Calculated properties

Q: What does RPA@r2SCAN give for HfTiSe4 (P2/m)?
A: The alloy formation enthalpy from the P-3m1 parent compounds HfSe2 and TiSe2 is 23.34 meV per atom.